LAK gives cubic MoCo2 (space group Fd-3m, no. 227) (under uniaxial strain of +1.5% in the [001] direction) a net magnetic moment of 1.5 μB per atom.

DFT-PBEsol gives ScYGa2N4 (space group Pm) (on the lattice of ScInGa2N4) a mean distance to the nearest neighbour of 1.976 Å and a mean distance from the Y site to its 4 nearest neighbours of 2.191 Å.

revPBE gives monoclinic ordered Sn0.125Si0.875C (space group Pm, no. 6) a mean electron effective mass of 0.35 electron masses.

DFT-PBE predicts that monoclinic MgMo4Al (space group C2/m, no. 12) (-2.4% (001) biaxial strain) has a density of states within about 0.2 eV of the Fermi level of 0.789 states/eV per atom.